Calculated properties

Crystal & Symmetry & System & Functional & Remark & Result \\
\hline
BaSrHfPbO6 & P42/mmc & - & DFT (PBEsol) & - & elastic constant C33 289.4 GPa; elastic constant C44 68.80 GPa \\
niobium diselenide (NbSe$_{2}$) & - & ultrathin sheet, +2.4% in-plane uniaxial strain perpendicular to the shortest lattice vector & GFN1-xTB (tight binding) & - & density of states within about 0.2 eV of the Fermi level 1.152 states/eV per atom; energy relative to the unstrained cell -22.44 meV/atom; uniaxial stress, positive in tension -0.791 N/m \\
ordered PbS$_{0.4}$Se$_{0.4}$Te$_{0.2}$ & Amm2, no. 38 & - & DFT (PBE) & doubtful: the gap is so narrow that the bands may be inverted & electron effective mass 0.17 m_e \\
CN$_{3}$Nb$_{2}$Ti$_{2}$ & Cmmm, no. 65 & uniaxial strain ε = -2.25% along [001] & revPBE & - & theoretical band gap 0.00 eV \\